Calculated properties

interstitial oxygen near the interface between amorphous La2O3 and the underlying amorphous SiO2, 1.8 Å inside a-La2O3 from interface 1, La coordination number 4 (q = +2) and 4 (q = -2) | TASK (remark: one site in one model; the defect moves or rebonds away from this site; not converged with the cell's size; its depth differs with its charge; the same calculation in HSE06 missed its lab check) | Et − Ev (+2/0), a-La2O3: 0.60 eV
amorphous In-Ga oxide (In:Ga = 1:1), O atom (bonded to 3 Ga; 2.59 Å from the defect) at interstitial H (charge -1; as a hydroxyl; nearest metals Ga at 2.4 Å, In at 2.5 Å, In at 2.6 Å, Ga at 2.6 Å and Ga at 2.8 Å) | HSE06 on r2SCAN geometries (remark: such values missed their lab check; a learned potential made the glass; it may ionize in a larger cell; metals trap two of the electrons, and in HSE06 such forms are almost never as stable as charge +1; includes a lasting rearrangement of the glass) | nuclear quadrupole coupling constant C_Q of ¹⁷O: 6.08 MHz
TiF4 adsorbed on Al-terminated γ-TiAl(110) precovered with 17.5 Al per nm², supercell area of 1.37 nm² | optB88-vdW//rev-vdW-DF2 (remark: the same calculation in rev-vdW-DF2 missed its lab check on clean surfaces) | adsorption energy ΔE_ads (exothermic negative): -1.75 eV | change in adsorption energy relative to the clean surface (positive = weaker binding): 0.90 eV
cubic boron nitride (BN) [F-43m], Mn on the B site (Mn_B), charge -1, spin 5/2, about Td symmetry, nucleus: N with 4 B at 1.56 to 1.59 Å, 3.0 Å from the atom with the most spin, mean of 12 alike | PBEsol on HSE06 geometries | isotropic ¹⁴N hfcc: 0.62 MHz | nitrogen-14 anisotropic hyperfine parameter (A∥ − a)/2: 0.21 MHz | e²Qq/h (¹⁴N): -0.21 MHz | spin-up minus spin-down electron count in the atom's Voronoi cell: 0.009 electrons
reaction MoCp2Cl2* → MoCpCl2* + (Cp)* on Mo(110) precovered with 3.4 C2H5 per nm², supercell area of 1.75 nm² | harmonic transition-state theory on r2SCAN+rVV10//rev-vdW-DF2 (remark: the same calculation in rev-vdW-DF2 missed its lab check on clean surfaces' barriers; an adsorbed state may be short-lived; it may split as it lands; only an estimate, as no saddle converged; may be too fast, as any rise to the separated fragments isn't counted) | log10 of the forward rate coefficient in s⁻¹ at 200 °C: 6.1 | log10 of the forward rate coefficient in s⁻¹ at 300 °C: 7.5 | log10 of the forward rate coefficient in s⁻¹ at 400 °C: 8.4
W at the Cu(111)/TaN(0001) coincidence interface with Ta-terminated WC-type TaN, one solute per 0.66 nm² of interface, lattice-matched at 4:3 surface cells with a 30° twist, mismatch strain of -0.6% and -0.6% taken up by TaN | RPBE (remark: the same calculation in r2SCAN missed its lab check; an idealized interface, with no sites tried inside the TaN; the conductor would break within itself first) | Rice-Wang change in work of separation per solute atom, solute on the TaN fracture surface (negative if embrittling): 0.58 eV
gaseous PdI2, name: palladium diiodide | binary-encounter-Bethe (BEB) theory on G0W0 levels//ωB97X-D3(BJ) (remark: not checked against measurements) | total electron impact ionisation cross-section at 70 eV: 17.1 Å² | total electron impact ionisation cross-section at 100 eV: 16.2 Å² | total electron impact ionisation cross-section at 200 eV: 12.5 Å² | total electron impact ionisation cross-section at 500 eV: 7.21 Å² | total electron impact ionisation cross-section at 1000 eV: 4.33 Å²
Ga dangling bond with two As and one O back-bond near the Al2O3/cation-terminated In0.5Ga0.5As(001) interface, 0.5 Å into the In0.5Ga0.5As from interface 2, the lower cation-terminated (001) face of In0.5Ga0.5As against Al2O3, total charge 0, reaction: Ga-H + NH3 → Ga-NH2 + H2 | r2SCAN+rVV10 (remark: one path at one site in one model; not checked against measurements) | energy of the initial state with respect to a lone neutral passivated site and a free NH3 molecule: -0.58 eV | transition-state energy ETS referenced to the isolated neutral passivated dangling bond and NH3(g): 0.84 eV | product-state energy referenced to the isolated neutral passivated defect and gaseous NH3: -0.36 eV
bare Co(0001), Zn atom (in C2H5Zn; bonded to C, and to 3 Co of the surface) of the adsorbed product of the step ZnEt2 → ZnEt* + Et*, coverage 1.19 per nm² | PBEsol ΔSCF on r2SCAN+rVV10 geometries (remark: its lab check passed, but had no case like this; its calibration, in a metal, may not carry over; the product may have lower forms) | Zn 2p3/2 BE (vs. EF, one-point calibration to experiment): 1021.09 eV
amorphous Si2N2O surface with 1.7 NH2/nm², 3.4 OH/nm² and 3.4 NH/nm², etch step (*NH)2(*O)SiF + HCl(g) → (*NH)2SiClF + *OH (HCl breaking the Si-O back bond), Si center with initial d(Si–F) = 1.59 Å, d(Si–O) = 1.64 Å and d(Si–N) = 1.69, 1.71 Å, breaking the 1.64 Å bond, cell area 1.18 nm² | r2SCAN+rVV10 (remark: a proton is already shared or passed in the adsorbed state; one patch of a glass that a learned potential made; one site of one small amorphous model; the surface is metastable, as it has a lower form) | change in zero-point energy from the adsorbed reactant to the transition state: -0.01 eV | vibrational zero-point correction to ΔE_ads of the unreacted molecule: 0.13 eV
reaction Al(CH3CH(CH2)CH3)2I* → Al(CH3CH(CH2)CH3)I* + CH3CH(CH2)CH3* on Al/Cu-terminated θ-CuAl2(101) | r2SCAN+rVV10//rev-vdW-DF2 (remark: the same calculation in rev-vdW-DF2 missed its lab check) | forward barrier Ea,fwd, referenced to the adsorbed reactant: 0.19 eV | energy of the activated complex relative to the reactant in the gas phase: -1.51 eV
Ir(111) (clean), band of the Mo-O stretch of O bonded to Ir and Mo (one mode per cell) at the reacting site after the step MoO2Cl* → MoO2* + Cl* (earlier: MoO2Cl2 dissociates at its bond to Cl), 1.0 nm² surface cell | GGA-PBEsol (remark: not checked against measurements; the product may have lower forms) | IR intensity per cell from the dynamic dipole normal to the surface: 0.2 km/mol
N-on-O substitution close to the Al2O3/Al0.25Ga0.75N(0001) heterointerface, interface 2 between Al0.25Ga0.75N (N face, (000-1)) and amorphous Al2O3, 1.7 Å into the Al2O3, 3 Al nearest neighbours | TASK (remark: one site in one model; the defect moves or rebonds away from this site; the same calculation in HSE06 missed its lab check) | defect transition level (0/-1) above EV of Al0.25Ga0.75N: 0.67 eV
amorphous In-Ga oxide (In:Ga = 1:5), Ga atom (bonded to 4 O; 3.05 Å from the defect) at interstitial H (charge -1; as H on metal; nearest metals Ga at 1.9 Å, In at 1.9 Å, Ga at 3.0 Å, Ga at 3.2 Å and Ga at 3.5 Å) | r2SCAN meta-GGA (remark: such values missed their lab check; a learned potential made the glass; usually not the lowest form at this charge) | gallium-71 quadrupolar coupling C_Q: -19.0 MHz | asymmetry parameter η of the electric field gradient tensor: 0.56
single Ar atom with free-standing graphene containing one Stone-Wales defect | r2SCAN+rVV10 (remark: r2SCAN+rVV10 missed its lab check on the few such cases measured) | ΔE_ads in the physisorption well (negative when bound): -0.109 eV
atomic Cl adsorbed on Si-terminated PtSi(011) (axes b < a < c) precovered with 4.4 PF3 per nm², 1.58 nm² cell | rev-vdW-DF2 (remark: this method missed its lab check on clean surfaces; the layer has a lower arrangement that the search missed; the search may have missed a lower arrangement of the layer) | adsorption energy ΔE_ads (exothermic negative): -3.79 eV